Relaxed structures from a DFT study of the reaction SiCl4* → SiCl3* + Cl* on Si-terminated tetragonal WSi2(112) precovered with 7.2 N per nm²

They can include metastable forms and reference structures, such as a clean host or a free molecule. Learned potentials proposed many of the starting structures, and made any amorphous part.

A slab (N9Si60W24), relaxed in rev-vdW-DF2 with the first 48 atoms held:
93
Lattice="12.8777 0 0 -3.2607 9.6582 0 0 0 27.5" pbc="T T F"
Si 3.079 3.092 6
Si 9.518 3.092 6
Si -0.154 6.311 6
Si 6.285 6.311 6
Si 3.051 9.531 6
Si 9.49 9.531 6
Si 5.51 2.3 6.67
Si 11.949 2.3 6.67
Si 2.276 5.519 6.67
Si 8.715 5.519 6.67
Si -0.957 8.739 6.67
Si 5.482 8.739 6.67
W 1.479 1.485 7.322
W 7.918 1.485 7.322
W 4.685 4.705 7.322
W 11.124 4.705 7.322
W 1.451 7.924 7.322
W 7.89 7.924 7.322
Si 3.887 0.671 7.973
Si 10.326 0.671 7.973
Si 0.654 3.89 7.973
Si 7.093 3.89 7.973
Si 3.86 7.109 7.973
Si 10.299 7.109 7.973
Si 3.085 3.098 8.643
Si 9.524 3.098 8.643
Si -0.148 6.317 8.643
Si 6.29 6.317 8.643
Si 3.057 9.537 8.643
Si 9.496 9.537 8.643
W 5.493 2.283 9.294
W 11.932 2.283 9.294
W 2.26 5.503 9.294
W 8.699 5.503 9.294
W -0.973 8.722 9.294
W 5.465 8.722 9.294
Si 1.462 1.468 9.946
Si 7.901 1.468 9.946
Si 4.668 4.688 9.946
Si 11.107 4.688 9.946
Si 1.435 7.907 9.946
Si 7.874 7.907 9.946
Si 3.893 0.676 10.616
Si 10.332 0.676 10.616
Si 0.66 3.896 10.616
Si 7.099 3.896 10.616
Si 3.866 7.115 10.616
Si 10.304 7.115 10.616
W -0.16 6.292 11.245
W 3.036 9.536 11.228
W 9.513 3.106 11.257
W 3.084 3.094 11.378
W 6.297 6.345 11.371
W 9.524 9.516 11.357
Si 5.515 2.297 11.93
Si 11.979 2.268 11.925
Si 2.293 5.52 11.935
Si 8.689 5.507 11.922
Si 5.423 8.777 11.949
Si -0.975 8.696 11.974
Si 1.471 7.921 12.416
Si 7.921 1.539 12.482
Si 11.109 4.658 12.474
Si 7.821 8.1 12.484
Si 1.534 1.497 12.782
Si 4.77 4.787 12.78
W 3.945 0.612 13.225
W 10.262 0.81 13.155
W 7.141 3.843 13.199
W 0.635 3.932 13.204
W 3.819 7.189 13.22
W 10.307 6.984 13.264
Si 9.46 3.005 13.927
Si 3.267 3.283 14.045
Si -0.494 5.933 14.056
Si 2.673 9.155 14.135
N 8.336 7.739 14.194
Si 6.736 6.821 14.332
Si 9.414 9.182 14.374
Si 11.9 2.474 14.465
Si 9.03 5.238 14.599
Si 5.262 9.414 14.65
Si 6.044 2.119 14.658
Si 2.111 6.07 14.673
Si -0.33 8.522 14.704
N 4.288 2.115 14.825
N 2.093 4.308 14.818
N 11.77 0.831 14.911
N 7.31 5.305 14.854
N 5.367 7.692 14.876
N -2.042 8.389 14.93
N 6.942 0.564 15.092
N 0.523 6.941 15.06
